When orthorhombic sodium perchlorate (Cmcm) is calculated with DFT (r2SCAN), the formation energy is -0.65 eV/atom. As measured, it has a formation enthalpy of -386 kJ/mol, or -0.667 eV/atom (298 K).
When Mn4SeS3 (P4/mmm) is calculated with r2SCAN+rVV10, the formation energy is -1.03 eV/atom.
When CdPdSb (F-43m) is calculated with DFT (r2SCAN), the formation energy is -0.37 eV/atom.
We ran DFT (r2SCAN) on La4Ge3 (I-43d) and found that its formation energy is -0.98 eV/atom.
We ran r2SCAN+rVV10 on CuBiNa2Cl6 (R3) and found that its formation energy is -1.45 eV/atom.
When Cu4Th2Sr2Si (P-3m1) is calculated with DFT (r2SCAN), the formation energy is -0.23 eV/atom.
When MnMgBr6 (R-3) is calculated with r2SCAN+rVV10, the formation energy is -1.00 eV/atom.
We ran r2SCAN+rVV10 on K4Hg3Sn3F18 (P-3) and found that its formation energy is -2.60 eV/atom.